First-principles data

[r²SCAN+rVV10] interstitial F at the coincidence interface of Si-terminated CoSi2(111) with two sheets of graphene, most stable site, one solute atom per 1.10 nm², matched at 3:7 surface cells, rotated by 10.9°, graphene strained by 0.1% and 0.1% (remark: an idealized interface, with no sites tried inside the graphene): r_min(F–Si) measured from the solute = 1.67 Å, r_min(F–Co) measured from the solute = 2.11 Å, Bader charge of the fluorine solute = -0.88 e, V_Vor(F solute) = 16.9 Å^3
[HISS] substitutional F at the O site in a-InGaZnO with In:Ga:Zn = 2:3:1, O site, originally CN = 4 with r(Ga–O) = 1.87, 2.04 Å and r(In–O) = 2.26, 2.41 Å (remark: a learned potential made the glass; not checked against measurements; one site in one model; may include the glass's own relaxation): transition level ε(-1/+1) measured down from the CBM = -0.56 eV
[r2SCAN] zinc-blende CdS, C atom occupying a S lattice site (C_S): d_min(C–Cd), q = 0 = 2.23 Å, off-center distance of the C dopant, charge state 0 = 0.09 Å, d_min(C–Cd), q = -1 = 2.18 Å, off-center distance of the C dopant, charge state -1 = 0.09 Å
[r2SCAN] Al at the Cu/rock-salt TaN coincidence interface (Cu(111) ∥ TaN(111), Ta-terminated), 1 solute per 0.72 nm², 13:9 surface unit cell match, twist angle 13.9°, TaN strain -2.3% and -2.3% (remark: not checked against measurements; an idealized interface, with no sites tried inside the TaN; the partner has distorted): solute segregation energy to the lowest-energy site from a substitutional site in bulk Cu (negative if bound) = -0.19 eV
[PBEsol + Landauer transport] Ag substituting for Ru at the Σ3 (112)[1-10] symmetric tilt grain boundary in CsCl-type RuAl, 2.29 solute atoms per nm² (remark: the same calculation in r2SCAN missed its lab check on pure metals' clean boundaries; the solute hardly binds there; the solute's site lies off the boundary plane; may not be converged): change in specific resistance relative to the clean grain boundary = 0.143 fΩ m², specific resistance = 0.765 fΩ m², mean probability of electron backscattering at the interface = 51.1 %, Landauer conductance per unit area = 0.6683 ×10¹⁵ S/m²
[harmonic transition-state theory on RPBE//rev-vdW-DF2] surface reaction CHCHCHCHCCHC(ads) + O(ads) → CCHCHCHCCHC(ads) + OH(ads) on Ir(111): base-10 logarithm of the per-site forward rate constant in s⁻¹ at 200 °C and unit coverages = -1.4, base-10 logarithm of the per-site forward rate constant in s⁻¹ at 300 °C and unit coverages = 1.2, base-10 logarithm of the per-site forward rate constant in s⁻¹ at 400 °C and unit coverages = 3.1, 300 °C reverse rate constant per site at unit coverages, log10(k/s⁻¹) = 1.9
[harmonic transition-state theory on RPBE//rev-vdW-DF2] dissociation of adsorbed NO into adsorbed N and O on Al-terminated Al3Ti(110): base-10 logarithm of the forward reaction rate constant in s⁻¹ at 200 °C = 12.4, base-10 logarithm of the forward reaction rate constant in s⁻¹ at 300 °C = 12.6, base-10 logarithm of the forward reaction rate constant in s⁻¹ at 400 °C = 12.7, 300 °C reverse rate constant per site at unit coverages, log10(k/s⁻¹) = -17.7
[HISS] diamond cubic Si [Fd-3m], interstitial Ca, net spin 1 μB at charge +1 and 2 μB at charge 0 (remark: the spin is unsure; depends on the cell's size; such values missed their lab check): lattice relaxation energy in charge state +1, starting from the relaxed structure of charge state 0 = 0.02 eV, HR factor, q = +1, starting at the q = 0 geometry = 0.61, energy of the effective phonon mode at charge +1, 1D configuration coordinate for the +1/0 transition = 30 meV, lattice relaxation energy in charge state 0, starting from the relaxed structure of charge state +1 = 0.01 eV, HR factor, q = 0, starting at the q = +1 geometry = 0.53, energy of the effective phonon mode at charge 0, 1D configuration coordinate for the +1/0 transition = 27 meV